First-principles data

Within GGA-PBE, Ge7C (space group No. 215) is found to have an average DOS within approximately ±0.4 eV of the Fermi level of 0.123 states/eV per atom. Within GGA-PBE, Re3WS6Se2 (space group No. 156) (remark: doubtful: the average over energy may be far from the value at the Fermi level itself, and can even change the other way) is found to have an average DOS within approximately ±0.4 eV of the Fermi level of 0.631 states/eV per atom. Nb-site Bi (next to 6 N) in Ta2Nb2CN3 (space group No. 156) (dopant: Bi, 25%) was studied in GGA-PBE, where its average DOS within approximately ±0.4 eV of the Fermi level equals 0.425 states/eV per atom. Within WC, Y3ScCu4 (space group Im-3m) is found to have an average DOS within approximately ±0.4 eV of the Fermi level of 0.760 states/eV per atom.